## Cu (space group Fm-3m), solute Pd on the (111) surface, unreconstructed, with the A step (close-packed, with a square microfacet), on the vicinal (557) surface with terraces 12.4 Å wide, one Pd per 7.6 Å of step, with Pd in place of a top-layer Cu atom at the step's foot
DFT-PBEsol results
height above the unrelaxed step edge: -1.94 Å
offset from the unrelaxed step edge towards the lower terrace: 1.52 Å
shortest Pd-Cu distance: 2.53 Å

## the second transition state in the aqueous cleavage of the Mo-O bond of MoO2(OH)-OMoO2OH (a cluster model of MoO3) by HF, 6 further explicit waters, etchant at 1 mol/L, a path on which the metal first binds the new group; at this point: H transfer
B3LYP-D4/C-PCM results
Mo-O distance (bond to the leaving group): 2.428 Å
magnitude of the imaginary frequency: 169 cm-1